Calculated properties

1. Pd2Pb3 [P-3m1]: PET-MAD-S 1.6 (machine-learned potential) (remark: without LO-TO splitting) highest zone-center phonon frequency 102 cm-1
2. SnHfO₄ [P2/c], -2.4% biaxial strain parallel to (010): DFT (PBE) volume 14 Å³/atom